Simulation summary

At the optB88-vdW//r²SCAN+rVV10 level, the reaction Mo(PhEt)2 → C16H19Mo* + H* (by C-H scission, on the surface's metal atoms; Mo(PhEt)2 = bis(ethylbenzene)molybdenum) on bare TaN(100) (cubic, distorted) (1.54 nm² supercell) (remark: r2SCAN+rVV10 missed its lab check on barriers; a higher saddle may lie on the way; a structure isn't fully relaxed; its electronic state is in doubt; the adsorbed molecule has a nearly broken bond; the ideal slab's distortion is peculiar to this cell) shows an energy barrier with respect to the adsorbed state of 0.57 eV.